Computed values

[hybrid DFT (HSE06)] cerium-doped HfO₂ in the monoclinic P21/c structure (12.5% of cation sites, layer-by-layer filling of adjoining cation planes perpendicular to the ferroelectric phase's a axis), σ = 0, Hf₂₈Ce₄O₆₄ supercell: mean static permittivity (at fixed strain) = 18.7, lowest principal static permittivity (at fixed strain) = 15.9, middle principal static permittivity (at fixed strain) = 19.1, highest principal static permittivity (at fixed strain) = 21.0
[DFT (LDA)] monoclinic HfO₂, space group P21/c, with Ti substituted on 6.25% of the cation sublattice, lattice-matched to the polar phase's (111) plane under 0% biaxial strain, own minimum-energy orientation, cation disorder from a single Hf₃₀Ti₂O₆₄ SQS (remark: not checked against measurements): mean static permittivity (at fixed strain) = 23.9, static permittivity normal to the film (at fixed strain, with its long axis at about 55° to the film's normal, its twofold axis at about 55° to the film's normal and the normal within its acute angle) = 20.7, mean optical permittivity = 5.08, lowest principal static permittivity (at fixed strain) = 16.1, middle principal static permittivity (at fixed strain) = 22.9, highest principal static permittivity (at fixed strain) = 32.9
[r2SCAN+rVV10] polar orthorhombic (Pca21) HfO₂ with Ce on 12.5% of the cation sites, fully relaxed, single Hf₂₈Ce₄O₆₄ SQS: mean static permittivity (at fixed strain) = 23.5, static permittivity along the long axis a (at fixed strain) = 20.7, static permittivity along b (at fixed strain) = 24.9, static permittivity along the polar axis c (at fixed strain) = 24.9
[r2SCAN+rVV10] P21/c phase of Hf₀.₅Zr₀.₅O₂, lattice-matched to the polar phase's (001) plane under -2% biaxial strain, own minimum-energy orientation, cation disorder from a single Hf₁₆Zr₁₆O₆₄ SQS (remark: not checked against measurements): mean static permittivity (at fixed strain) = 17.6, static permittivity normal to the film (at fixed strain, with its long axis along the film's normal and its twofold axis in the film's plane) = 15.1, mean optical permittivity = 4.77, lowest principal static permittivity (at fixed strain) = 14.8, middle principal static permittivity (at fixed strain) = 18.5, highest principal static permittivity (at fixed strain) = 19.6
[DFT (r2SCAN)] polar orthorhombic (Pca21) ZrO2 with Ce on 12.5% of the cation sites, with the dopants clustered on neighbouring sites, stress-free, Zr28Ce4O64 cell: mean static permittivity (at fixed strain) = 28.9, static permittivity along the long axis a (at fixed strain) = 23.9, static permittivity along b (at fixed strain) = 30.4, static permittivity along the polar axis c (at fixed strain) = 32.5
[r2SCAN+rVV10] Sr-doped monoclinic ZrO₂ (P21/c) with Sr on 6.25% of cation sites and charge-compensating vacancies on 3.12% of O sites, fully relaxed, single Zr₃₀Sr₂O₆₂ SQS: mean static permittivity (at fixed strain) = 20.8, lowest principal static permittivity (at fixed strain) = 17.6, middle principal static permittivity (at fixed strain) = 20.7, highest principal static permittivity (at fixed strain) = 24.2
[DFT-PBEsol] rutile TiO₂, (111) film at +3% biaxial strain, space group Cc, the ideal rutile cell's axes a ≤ b, single domain at 0 K and fixed strain (remark: the same calculation in r2SCAN+rVV10 missed its lab check; functionals disagree on how polar it is; the cell is polar, so this may be a frozen ferroelectric's response; undoped rutile TiO2 comes out much too soft): mean static permittivity = 186, static permittivity normal to the film = 240, static permittivity along a = 111, static permittivity along b = 111, static permittivity along c = 336
[DFT (LDA)] Sr-doped tetragonal (P42/nmc) Hf₀.₅Zr₀.₅O₂ with Sr on 3.12% of cation sites and compensating vacancies on 1.56% of O sites, lattice-matched to the polar phase's (111) plane under +2% biaxial strain, own minimum-energy orientation, cation disorder from a single Zr₁₆Hf₁₅SrO₆₃ SQS (remark: the same calculation in r2SCAN+rVV10 missed its lab check; the tetragonal cell is distorted, and is tetragonal only on average): mean static permittivity (at fixed strain) = 38.7, static permittivity normal to the film (at fixed strain, with its fourfold axis at about 55° to the film's normal) = 28.8, lowest principal static permittivity (at fixed strain) = 22.2, middle principal static permittivity (at fixed strain) = 35.5, highest principal static permittivity (at fixed strain) = 58.3
[DFT (LDA)] 6.25 cat.% Al + 3.12 cat.% Si co-doped tetragonal HfO₂ (P42/nmc) with compensating O vacancies on 1.56% of O sites, fully relaxed, single Hf₂₉Al₂SiO₆₃ SQS (remark: the same calculation in r2SCAN+rVV10 missed its lab check; the tetragonal cell is distorted, and is tetragonal only on average): mean static permittivity (at fixed strain) = 27.6, lowest principal static permittivity (at fixed strain) = 18.6, middle principal static permittivity (at fixed strain) = 30.8, highest principal static permittivity (at fixed strain) = 33.4
[DFT-PBEsol] rutile-structured TiO₂ with Ti-site co-substitution of 1 Y and 1 Sb per 8-f.u. supercell, lowest arrangement found, stress-free, space group C2/m, the ideal rutile cell's axes a ≤ b, single domain at 0 K and fixed strain (remark: the same calculation in r2SCAN+rVV10 missed its lab check; functionals disagree on whether it's polar; undoped rutile TiO2 comes out much too soft): mean static permittivity = 103, static permittivity along a = 61.7, static permittivity along b = 61.7, static permittivity along c = 186
[DFT-PBEsol] monoclinic (P21/c) HfO2 with Mg on 6.25% of the cation sites and compensating vacancies on 3.12% of the O sites, clamped to the polar phase's (001) plane at +2% biaxial strain, in its own lowest orientation, one quasi-random Hf30Mg2O62 cell (remark: not checked against measurements): mean static permittivity (at fixed strain) = 17.5, static permittivity normal to the film (at fixed strain, with its long axis in the film's plane and its twofold axis in the film's plane) = 19.2, mean optical permittivity = 4.80, lowest principal static permittivity (at fixed strain) = 15.2, middle principal static permittivity (at fixed strain) = 17.9, highest principal static permittivity (at fixed strain) = 19.2
[DFT (LDA)] monoclinic Hf₀.₅Zr₀.₅O₂ (P21/c) with uncompensated O vacancies on 3.12% of O sites, lattice-matched to the polar phase's (001) plane under +2% biaxial strain, own minimum-energy orientation, cation disorder from a single Hf₁₆Zr₁₆O₆₂ SQS (remark: not checked against measurements): mean static permittivity (at fixed strain) = 18.8, static permittivity normal to the film (at fixed strain, with its long axis in the film's plane and its twofold axis in the film's plane) = 21.9, mean optical permittivity = 5.69, lowest principal static permittivity (at fixed strain) = 15.7, middle principal static permittivity (at fixed strain) = 18.9, highest principal static permittivity (at fixed strain) = 21.9
[r2SCAN+rVV10 with PBEsol's Born charges and ε∞] perovskite CaTiO₃ with 1 Ca replaced by Mg in a supercell of 8 formula units, stress-free, space group Pm, pseudocubic axes a ≤ b ≤ c, single domain at 0 K and fixed strain (remark: this method missed its lab check; the cell is polar, so this may be a frozen ferroelectric's response; r2SCAN+rVV10 overestimates undoped CaTiO3's permittivity): mean static permittivity = 154, static permittivity along a = 177, static permittivity along b = 209, static permittivity along c = 75.9
[r2SCAN+rVV10 with PBEsol's Born charges and ε∞] SrTiO₃ (perovskite, 4 f.u.) with Al-for-Ti substitution (×2) and O vacancy (×1), lowest arrangement found, stress-free, space group P4/mmm, pseudocubic axes a ≤ b ≤ c, single domain at 0 K and fixed strain (remark: this method missed its lab check; omits the quantum motion that keeps real SrTiO3 non-polar): mean static permittivity = 43.8, static permittivity along a = 30.3, static permittivity along b = 30.3, static permittivity along c = 70.9
[DFT-PBEsol] rutile TiO2 with 2 Al for Ti and 2 Cl for O in 8 formula units, lowest arrangement found, stress-free, space group Cm, the ideal rutile cell's axes a ≤ b, single domain at 0 K and fixed strain (remark: the same calculation in r2SCAN+rVV10 missed its lab check; the cell is polar, so this may be a frozen ferroelectric's response; undoped rutile TiO2 comes out much too soft): mean static permittivity = 33.8, static permittivity along a = 28.2, static permittivity along b = 28.2, static permittivity along c = 44.9
[DFT (r2SCAN)] polar orthorhombic (Pca21) ZrO2 with Ce on 12.5% of the cation sites, stress-free, one quasi-random Zr28Ce4O64 cell: mean static permittivity (at fixed strain) = 28.8, static permittivity along the long axis a (at fixed strain) = 23.9, static permittivity along b (at fixed strain) = 30.1, static permittivity along the polar axis c (at fixed strain) = 32.4
[r2SCAN+rVV10] Be-doped tetragonal (P42/nmc) ZrO₂ with Be on 3.12% of cation sites and compensating vacancies on 1.56% of O sites, lattice-matched to the polar phase's (001) plane under 0% biaxial strain, own minimum-energy orientation, cation disorder from a single Zr₃₁BeO₆₃ SQS (remark: this method missed its lab check; the tetragonal cell is distorted, and is tetragonal only on average): mean static permittivity (at fixed strain) = 44.7, static permittivity normal to the film (at fixed strain, with its fourfold axis in the film's plane) = 52.1, lowest principal static permittivity (at fixed strain) = 19.5, middle principal static permittivity (at fixed strain) = 48.1, highest principal static permittivity (at fixed strain) = 66.7
[hybrid DFT (HSE06)] lanthanum and gadolinium co-doped monoclinic ZrO₂ (P21/c) on 6.25% and 6.25% of cation sites respectively, with 3.12% of O sites vacant for charge compensation, fully relaxed, single Zr₂₈La₂Gd₂O₆₂ SQS: mean static permittivity (at fixed strain) = 20.2, lowest principal static permittivity (at fixed strain) = 17.5, middle principal static permittivity (at fixed strain) = 20.7, highest principal static permittivity (at fixed strain) = 22.4
[r2SCAN+rVV10] Ga-doped tetragonal (P42/nmc) ZrO₂ with Ga on 12.5% of cation sites and compensating vacancies on 3.12% of O sites, lattice-matched to the polar phase's (111) plane under +2% biaxial strain, own minimum-energy orientation, cation disorder from a single Zr₂₈Ga₄O₆₂ SQS (remark: this method missed its lab check; the tetragonal cell is distorted, and is tetragonal only on average): mean static permittivity (at fixed strain) = 30.5, static permittivity normal to the film (at fixed strain, with its fourfold axis at about 55° to the film's normal) = 31.4, lowest principal static permittivity (at fixed strain) = 21.7, middle principal static permittivity (at fixed strain) = 33.4, highest principal static permittivity (at fixed strain) = 36.2
[DFT-PBEsol] perovskite SrTiO₃ with 1 Sr replaced by Ba in a supercell of 4 formula units, (110) film at 0% biaxial strain, space group Pm, pseudocubic axes a ≤ b, single domain at 0 K and fixed strain (remark: the same calculation in r2SCAN+rVV10 missed its lab check; functionals disagree over twofold along one direction; for one orientation of the dopants; the cell is polar, so this may be a frozen ferroelectric's response; omits the quantum motion that keeps real SrTiO3 non-polar): mean static permittivity = 177, static permittivity normal to the film = 127, static permittivity along a = 167, static permittivity along b = 167, static permittivity along c = 195
[DFT (LDA)] polar orthorhombic (Pca21) HfO2 with Er on 6.25% of the cation sites and compensating vacancies on 1.56% of the O sites, (001) film at -2% biaxial strain, one quasi-random Hf30Er2O63 cell (remark: not checked against measurements): mean static permittivity (at fixed strain) = 20.0, static permittivity normal to the film (at fixed strain) = 21.3, mean optical permittivity = 5.11, static permittivity along the long axis a (at fixed strain) = 17.6, static permittivity along b (at fixed strain) = 21.1, static permittivity along the polar axis c (at fixed strain) = 21.3
[DFT-PBEsol] perovskite SrTiO3, (111) film at -3% biaxial strain, space group C2/m, pseudocubic axes a ≤ b ≤ c, single domain at 0 K and fixed strain (remark: the same calculation in r2SCAN+rVV10 missed its lab check; functionals disagree over twofold along one direction; omits the quantum motion that keeps real SrTiO3 non-polar): mean static permittivity = 285, static permittivity normal to the film = 453, static permittivity along a = 277, static permittivity along b = 288, static permittivity along c = 288
[DFT-PBEsol] Gd-doped polar orthorhombic HfO₂ (Pca2₁) with Gd on 12.5% of cation sites and charge-compensating vacancies on 3.12% of O sites, (111) film, ε_xx = ε_yy = +2%, single SQS cell (Hf₂₈Gd₄O₆₂) (remark: not checked against measurements): mean static permittivity (at fixed strain) = 28.9, static permittivity normal to the film (at fixed strain) = 28.9, mean optical permittivity = 5.00, static permittivity along the long axis a (at fixed strain) = 22.5, static permittivity along b (at fixed strain) = 29.3, static permittivity along the polar axis c (at fixed strain) = 34.9
[r2SCAN+rVV10] ZrO₂:(Gd,Nb) in the polar Pca2₁ phase, on 3.12% and 3.12% of cation sites respectively, fully relaxed, single Zr₃₀GdNbO₆₄ SQS: mean static permittivity (at fixed strain) = 25.7, static permittivity along the long axis a (at fixed strain) = 21.9, static permittivity along b (at fixed strain) = 27.6, static permittivity along the polar axis c (at fixed strain) = 27.5